Nb2Co2GaAs in I-42d, no. 122 by GAM (remark: doubtful: it includes the strain energy of another functional's geometry) -> heat of formation -0.03 eV per atom
IrCo3Ni2(11-20) surface in P3m1, no. 156, 6.4 Å thick film by HSE -> calculated bandgap 0.00 eV
NaAg2Cl3(1 0 0) surface in I4/mmm, no. 139, 5.8 Å thick film by MS1 -> calculated smallest valence-to-conduction band gap at the same k-point 1.876 eV
Ti3SiGe5 in C2, no. 5 by PET-MAD-S 1.6 (machine-learned potential) -> compression modulus 109 GPa